{"compound": "CsLiCd2Te3", "space_group": "Pmm2", "method": "DFT (r2SCAN)", "net spin moment [μB/atom]": 0.00}
{"compound": "(C2H7N)(C2N2S4)", "space_group": "P1", "method": "r2SCAN+D4", "net spin moment [μB/atom]": 0.00}
{"compound": "CeBC", "space_group": "Cmcm", "method": "DFT (r2SCAN)", "modulus of rigidity [GPa]": 89, "Young's modulus of elasticity [GPa]": 221}
{"compound": "YHSe", "space_group": "P-6m2", "method": "hybrid DFT (HSE06)", "calculated band gap Eg [eV]": 2.31}